Calculated properties

Crystal & Symmetry & Case & Method & Result \\
\hline
rhombohedral CoIrF6 & No. 148 & Fe incorporated on the Co sublattice, on 1 of 4 sublattice sites & DFT-PBEsol & density of states within about 0.4 eV of the Fermi level 0.731 states/eV per atom; spin polarisation near the Fermi level -50.72 %; net spin moment of the cell 16.99 μB; largest spin moment on one atom 3.833 μB \\
TiNbMo2Al12 & I4/mmm & neutral N interstitial, 32-atom cell & DFT-HSE06 & density of states within about 0.4 eV of the Fermi level 0.182 states/eV per atom \\